compound & space group & theory & ⟨d⟩ from the Mn site to its 7 NNs [Å] \\
\hline
barium manganese hydride (Ba2MnH7) & Cm, no. 8 & GGA-PBEsol & 1.623 \\